Computed values

wz-GaN:Li,Hf with 12.5% Li and 25% Hf as percentages of all cation sites (unstressed, disorder represented by a single Ga$_{30}$Hf$_{12}$Li$_{6}$N$_{48}$ quasirandom cell) was studied in HSE06 (remark: the same calculation in r2SCAN+rVV10 missed its lab check), where its ε∞ (E ⊥ c) equals 5.37 and its high-frequency relative permittivity ε$_{∞}$ along c equals 5.64.
wurtzite GaN with Mg on 8.33% of the cation sites and Sn on 8.33% of the cation sites (stress-free, one quasi-random Ga40Mg4Sn4N48 cell) was studied in PBEsol (remark: the same calculation in r2SCAN+rVV10 missed its lab check), where its ε∞ (E ⊥ c) equals 6.11 and its high-frequency relative permittivity ε$_{∞}$ along c equals 6.35.
w-GaN:Gd with Gd at 8.33% of cation sites ((0001) epitaxial film, +3% biaxial strain, alloy modeled by one Ga$_{44}$Gd$_{4}$N$_{48}$ SQS) was studied in LDA (remark: the same calculation in r2SCAN+rVV10 missed its lab check), where its ε∞ (E ⊥ c) equals 6.25 and its high-frequency relative permittivity ε$_{∞}$ along c equals 6.22.
wurtzite GaN with Sc on 25% of the cation sites, with the dopants confined to every second basal plane (stress-free, Ga36Sc12N48 cell) was studied in LDA (remark: the same calculation in r2SCAN+rVV10 missed its lab check), where its ε∞ (E ⊥ c) equals 6.13 and its high-frequency relative permittivity ε$_{∞}$ along c equals 6.17.
Within LDA, wurtzite AlN with Y on 16.7% of the cation sites ((0001) film at +2% biaxial strain, one quasi-random Al40Y8N48 cell) (remark: the same calculation in r2SCAN+rVV10 missed its lab check) is found to have an ε∞ (E ⊥ c) of 5.10 and a high-frequency relative permittivity ε$_{∞}$ along c of 5.25.
w-AlN:Sc with Sc at 8.33% of cation sites ((0001) epitaxial film, +3% biaxial strain, alloy modeled by one Al$_{44}$Sc$_{4}$N$_{48}$ SQS) was studied in PBEsol (remark: the same calculation in r2SCAN+rVV10 missed its lab check), where its ε∞ (E ⊥ c) equals 4.86 and its high-frequency relative permittivity ε$_{∞}$ along c equals 5.10.
Within LDA, wz-AlN:Mg,Zr with 16.7% Mg and 16.7% Zr as percentages of all cation sites ((0001) epitaxial film, +2% biaxial strain, alloy modeled by one Al$_{32}$Mg$_{8}$Zr$_{8}$N$_{48}$ SQS) (remark: the same calculation in r2SCAN+rVV10 missed its lab check) is found to have an ε∞ (E ⊥ c) of 5.36 and a high-frequency relative permittivity ε$_{∞}$ along c of 5.66.
Al$_{0.75}$Sc$_{0.25}$N (wurtzite), Zr content 6.25% of cation sites, compensating cation vacancies 2.08% of cation sites ((0001) epitaxial film, +3% biaxial strain, alloy modeled by one Al$_{32}$Sc$_{12}$Zr$_{3}$N$_{48}$ SQS) was studied in r2SCAN (remark: the same calculation in r2SCAN+rVV10 missed its lab check), where its ε∞ (E ⊥ c) equals 5.08 and its high-frequency relative permittivity ε$_{∞}$ along c equals 5.44.
Within PBEsol, AlN (wurtzite, overall cation-site occupancy: Mg 12.5%, Hf 12.5%, dopants in full columns along c) (Al$_{36}$Mg$_{6}$Hf$_{6}$N$_{48}$ supercell, cell shape and volume relaxed to zero stress) (remark: the same calculation in r2SCAN+rVV10 missed its lab check) is found to have an ε∞ (E ⊥ c) of 4.98 and a high-frequency relative permittivity ε$_{∞}$ along c of 5.26.
wurtzite AlN doped with 50% Sc on the cation sites, with the dopants aligned in continuous columns along the c axis (Al$_{24}$Sc$_{24}$N$_{48}$ supercell, cell shape and volume relaxed to zero stress) was studied in r2SCAN (remark: the same calculation in r2SCAN+rVV10 missed its lab check), where its ε∞ (E ⊥ c) equals 5.32 and its high-frequency relative permittivity ε$_{∞}$ along c equals 5.59.
Within HSE06, wz-GaN:Zn,Nb with 16.7% Zn and 8.33% Nb as percentages of all cation sites (unstressed, disorder represented by a single Ga$_{36}$Zn$_{8}$Nb$_{4}$N$_{48}$ quasirandom cell) (remark: the same calculation in r2SCAN+rVV10 missed its lab check) is found to have an ε∞ (E ⊥ c) of 5.49 and a high-frequency relative permittivity ε$_{∞}$ along c of 5.67.
Zn$_{0.67}$Mg$_{0.33}$O (wurtzite), Hf content 2.08% of cation sites, compensating cation vacancies 2.08% of cation sites (unstressed, disorder represented by a single Zn$_{30}$Mg$_{16}$HfO$_{48}$ quasirandom cell) was studied in LDA (remark: the same calculation in r2SCAN+rVV10 missed its lab check), where its ε∞ (E ⊥ c) equals 3.97 and its high-frequency relative permittivity ε$_{∞}$ along c equals 4.07.
w-AlN:B with B at 8.33% of cation sites ((0001) epitaxial film, +3% biaxial strain, alloy modeled by one Al$_{44}$B$_{4}$N$_{48}$ SQS) was studied in r²SCAN+rVV10 (remark: this method missed its lab check), where its ε∞ (E ⊥ c) equals 4.37 and its high-frequency relative permittivity ε$_{∞}$ along c equals 4.48.
Within HSE06, wz-GaN:Sr,Ti with 4.17% Sr and 4.17% Ti as percentages of all cation sites (unstressed, disorder represented by a single Ga$_{44}$Sr$_{2}$Ti$_{2}$N$_{48}$ quasirandom cell) (remark: the same calculation in r2SCAN+rVV10 missed its lab check) is found to have an ε∞ (E ⊥ c) of 5.27 and a high-frequency relative permittivity ε$_{∞}$ along c of 5.43.
Within PBEsol, wurtzite AlN with Be on 8.33% of the cation sites and Ge on 8.33% of the cation sites (stress-free, one quasi-random Al40Be4Ge4N48 cell) (remark: the same calculation in r2SCAN+rVV10 missed its lab check) is found to have an ε∞ (E ⊥ c) of 4.71 and a high-frequency relative permittivity ε$_{∞}$ along c of 4.97.
Within PBEsol, w-AlN:Y with Y at 8.33% of cation sites ((0001) epitaxial film, +3% biaxial strain, alloy modeled by one Al$_{44}$Y$_{4}$N$_{48}$ SQS) (remark: the same calculation in r2SCAN+rVV10 missed its lab check) is found to have an ε∞ (E ⊥ c) of 4.93 and a high-frequency relative permittivity ε$_{∞}$ along c of 5.12.
wurtzite Al$_{0.75}$Sc$_{0.25}$N carrying Mg on the cation sublattice at 4.17% site occupancy and O on the anion sublattice at 4.17% site occupancy (unstressed, disorder represented by a single Al$_{34}$Sc$_{12}$Mg$_{2}$N$_{46}$O$_{2}$ quasirandom cell) was studied in PBEsol (remark: the same calculation in r2SCAN+rVV10 missed its lab check), where its ε∞ (E ⊥ c) equals 5.15 and its high-frequency relative permittivity ε$_{∞}$ along c equals 5.40.
wurtzite AlN:Mg (6.25% of cation sites) with compensating N vacancies (2.08% of N sites) (unstressed, disorder represented by a single Al$_{45}$Mg$_{3}$N$_{47}$ quasirandom cell) was studied in r²SCAN+rVV10 (remark: this method missed its lab check), where its ε∞ (E ⊥ c) equals 4.27 and its high-frequency relative permittivity ε$_{∞}$ along c equals 4.50.
wurtzite Al0.75Sc0.25N with Zn on 4.17% of the cation sites and Hf on 4.17% of the cation sites (stress-free, one quasi-random Al32Sc12Hf2Zn2N48 cell) was studied in PBEsol (remark: the same calculation in r2SCAN+rVV10 missed its lab check), where its ε∞ (E ⊥ c) equals 5.43 and its high-frequency relative permittivity ε$_{∞}$ along c equals 5.74.
wurtzite Al0.67Sc0.33N with Gd on 2.08% of the cation sites (stress-free, one quasi-random Al31Sc16GdN48 cell) was studied in LDA (remark: the same calculation in r2SCAN+rVV10 missed its lab check), where its ε∞ (E ⊥ c) equals 5.47 and its high-frequency relative permittivity ε$_{∞}$ along c equals 5.74.
w-AlN:In with In at 16.7% of cation sites ((0001) epitaxial film, -2% biaxial strain, alloy modeled by one Al$_{40}$In$_{8}$N$_{48}$ SQS) was studied in LDA (remark: the same calculation in r2SCAN+rVV10 missed its lab check), where its ε∞ (E ⊥ c) equals 4.81 and its high-frequency relative permittivity ε$_{∞}$ along c equals 5.11.
wurtzite GaN with Mg on 16.7% of the cation sites and Zr on 16.7% of the cation sites ((0001) film at -2% biaxial strain, one quasi-random Ga32Mg8Zr8N48 cell) was studied in r2SCAN (remark: the same calculation in r2SCAN+rVV10 missed its lab check), where its ε∞ (E ⊥ c) equals 5.66 and its high-frequency relative permittivity ε$_{∞}$ along c equals 5.89.
Within LDA, w-Al$_{0.67}$Sc$_{0.33}$N:Ga with Ga at 8.33% of cation sites ((0001) epitaxial film, +3% biaxial strain, alloy modeled by one Al$_{28}$Sc$_{16}$Ga$_{4}$N$_{48}$ SQS) (remark: the same calculation in r2SCAN+rVV10 missed its lab check) is found to have an ε∞ (E ⊥ c) of 5.56 and a high-frequency relative permittivity ε$_{∞}$ along c of 5.98.
Within PBEsol, wurtzite AlN with Be on 12.5% of the cation sites and Zr on 12.5% of the cation sites (stress-free, one quasi-random Al36Be6Zr6N48 cell) (remark: the same calculation in r2SCAN+rVV10 missed its lab check) is found to have an ε∞ (E ⊥ c) of 5.28 and a high-frequency relative permittivity ε$_{∞}$ along c of 5.56.